formula & case & theory & greatest distance moved by a host atom [Å] & strain energy in the host matrix [eV] \\
\hline
the transition state for diffusion of H into the Si-terminated hexagonal MoSi2(10-11) surface & 1.4 H atoms/nm², between its most stable site up to 2.15 Å deep and that 2.15 to 4.3 Å deep & rev-vdW-DF2 & 0.26 & 0.34 \\